| Formula | Symmetry | Case | Method | Remark | Result |
|---|---|---|---|---|---|
| Y6ScInN8 | C2/m | +1.5% uniaxial strain along [001] | PBE | - | atomic volume 14.2 Å^3/atom |
| trigonal CaZn2P2 | P-3m1 | -0.75% biaxial strain in the (11-20) plane | PBEsol | - | calculated min. direct gap 0.983 eV |
| tetragonal ReMnAl2Si2 | P-4m2 | - | PBEsol | not the ground state | theoretical density 6.523 g/cm^3; avg. NN distance rNN 2.474 Å; lattice parameter a 3.956 Å; length of lattice vector c 5.715 Å; ⟨dNN⟩ (Si site, 10-fold coordination) 2.684 Å |
| hexagonal Ta4WN5 | P-6m2 | - | PET-OMat-S (machine-learned potential) | - | atomic volume 10.9 Å^3/atom |